Simulation summary

The reaction Ca(OCH3)* + F* + Si(CH3)3(OCH3)(g) → Ca(OCH3)2* + SiF(CH3)3(g) at a top Ca atom (originally bonded to 7 F) on (111) surface of CaF2 (cell area 1.52 nm²) was studied in HSE06-D3(BJ)//r²SCAN+rVV10 (remark: not checked against measurements), where its energy of reaction for ligand uptake equals 0.19 eV.
The reaction Zn(PMe3)* + PMe3(g) → Zn(PMe3)2* at a top Zn atom (originally bonded to 5 F) on ZnF2(110) (1.65 nm² cell) was studied in rev-vdW-DF2//r²SCAN+rVV10 (remark: not checked against measurements; a state may be metastable), where its energy of reaction for ligand uptake equals -0.06 eV.
Within HSE06-D3(BJ)//r²SCAN+rVV10, the reaction Ti(acnac)2* + Hacnac(g) → Ti(acnac)3* + H* (on O) (acnac = 4-iminopent-2-en-2-olate) at a top Ti atom (originally bonded to 5 O) on bare anatase TiO2(101) surface (cell area 1.55 nm²) (remark: not checked against measurements; a state may be metastable; crowded by its periodic images) is found to have an energy of reaction for ligand uptake of -0.80 eV.
The reaction Sr* + F* + HCOOH(g) → Sr(HCOO)* + HF(g) at a top Sr atom (originally bonded to 7 F) on (111) surface of SrF2 (cell area 1.29 nm²) was studied in ωB97M-V//r²SCAN+rVV10 (remark: not checked against measurements), where its energy of reaction for ligand uptake equals 0.16 eV.
Within ωB97M-V//r²SCAN+rVV10, the reaction Sn(OH)* + F* + H2O(g) → Sn(OH)2* + HF(g) at a top Sn atom (originally bonded to 6 F) on (001) surface of SnF4 (cell area 1.65 nm²) (remark: not checked against measurements) is found to have an energy of reaction for ligand uptake of -0.17 eV.
The reaction Ge(hfac)3* + Hhfac(g) → Ge(hfac)4* + H* (on O) at a top Ge atom (originally bonded to 5 O) on bare rutile GeO2(110) (1.43 nm² cell) was studied in ωB97M-V//r²SCAN+rVV10 (remark: not checked against measurements; a state may be metastable; crowded by its periodic images; sensitive to the slab's thickness), where its energy of reaction for ligand uptake equals -0.26 eV.
Within ωB97M-V//r²SCAN+rVV10, the reaction Ga(NH2)2* + F* + NH3(g) → Ga(NH2)3* + HF(g) at a top Ga atom (originally bonded to 3 F and 2 O) on fluorinated β-Ga2O3(010), with 11.6 F per nm² (1.37 nm² cell) (remark: not checked against measurements; a state may be metastable; the surface is metastable, as it has a lower form) is found to have an energy of reaction for ligand uptake of 0.51 eV.
The reaction Y* + F* + CH3OH(g) → Y(OCH3)* + HF(g) at a top Y atom (originally bonded to 3 O and 3 F) on fluorinated bixbyite Y2O3(111), F areal density 3.1 × 10¹⁴ cm⁻² (cell area 1.94 nm²) was studied in ωB97M-V//r²SCAN+rVV10 (remark: not checked against measurements), where its energy of reaction for ligand uptake equals 0.51 eV.